{"formula": "polar orthorhombic hafnium dioxide", "sg": "#29", "case": "complex of a substitutional zirconium impurity at the hafnium site and a substitutional magnesium impurity at the hafnium site, energetically preferred configuration in each charge state", "xc": "r²SCAN", "remark": "not checked against measurements", "algebraically smallest eigenvalue of Pij, the elastic dipole tensor, in the 0 charge state (positive if the crystal expands) [eV]": -2.7, "intermediate eigenvalue of the elastic dipole tensor in charge state 0 (positive for lattice expansion) [eV]": 6.0, "largest principal value of the elastic dipole tensor in charge state 0 (positive for lattice expansion) [eV]": 10.6}